DFT results

Task: estimate the scalar-relativistic MP2 result for an isolated pair of neutral Cu and Lu atoms (lowest electronic state found, classical scattering by the repulsive part of the potential, by centre-of-mass energy) (remark: not checked against measurements; less sure, as one determinant describes the pair poorly).
Answer: transport cross section at 100 eV 4.06 Å² and transport cross section at 300 eV 2.65 Å²

Q: What does RPBE give for Al3Ru2 (space group I4/mmm) (remark: not checked against measurements)?
A: The combined area of the spin-up and spin-down Fermi surfaces is 17.6 Å⁻², the Fermi velocity averaged over the Fermi surface is 6.10 ×10⁵ m/s and the DOS at E_F is 0.263 states/(eV atom).

Q: What does RPBE//rev-vdW-DF2 give for the reaction Al(Cp)* → Al* + (Cp)* on Al-terminated Al3Ti(110)?
A: The activation energy from the adsorbed reactant is 0.92 eV and the transition-state energy relative to the gas-phase reactant is -0.38 eV.

Task: estimate the HSE06 on r2SCAN geometries result for an O atom (bonded to 1 In and 3 Zn at 1.90 to 2.20 Å) in underdense amorphous InGaZnO4 of density 5.53 g/cm³ (defect-free, quenched sample 5) (remark: such values missed their lab check; a learned potential made the glass).
Answer: nuclear quadrupole coupling constant C_Q of ¹⁷O 2.88 MHz

Q: What does HSE06 give for the O(i) defect in α-aluminium oxide (net spin 1 μB at charge -1 and 0 μB at charge -2) (remark: one charge is never the lowest (negative U); from an extrapolated curve; such barriers missed their lab check, and real ones can be far lower)?
A: The hole capture barrier E_b (classical, CCD, initial charge state q = -2) is 0.23 eV.

Task: estimate the scalar-relativistic r2SCAN result for the Be–La pair (neutral atoms, isolated) (lowest electronic state found, the interaction energy over the bare nuclei's repulsion) (remark: not checked against measurements; r2SCAN's free La atom has a configuration that isn't the lowest in CCSD(T)).
Answer: V(r)/[Z₁Z₂e²/(4πε₀r)] at a separation of 0.7 Å 0.0385, V(r)/[Z₁Z₂e²/(4πε₀r)] at a separation of 0.8 Å 0.0283, V(r)/[Z₁Z₂e²/(4πε₀r)] at a separation of 0.9 Å 0.0212, V(r)/[Z₁Z₂e²/(4πε₀r)] at a separation of 1 Å 0.0159, V(r)/[Z₁Z₂e²/(4πε₀r)] at a separation of 1.1 Å 0.0117 and V(r)/[Z₁Z₂e²/(4πε₀r)] at a separation of 1.2 Å 0.00848

Task: estimate the r2SCAN on HSE06 geometries result for the Zr(i) defect in monoclinic zirconium oxide (charge +3, spin 1/2, about C1 symmetry, nucleus: O with 4 Zr at 2.05 to 2.25 Å, 2.05 Å from the atom with the most spin) (remark: in a test radical the isotropic part was over 25% off the all-electron value).
Answer: ¹⁷O A_iso -2.56 MHz and anisotropic part b of the ¹⁷O hyperfine interaction (A∥ = a_iso + 2b) -3.71 MHz

Task: estimate the one-shot HSE06 on r2SCAN+rVV10 orbitals and geometries result for a free-standing (11-20) film of 10 cation layers cut from wurtzite (P63mc) AlN (with 1 H2O taken up on each face per 27 Å² cell) (remark: not checked against measurements; sensitive to the arrangement of H).
Answer: ionisation potential shift relative to the clean slab (measured from the bulk valence band maximum, averaged over the two faces) 0.15 eV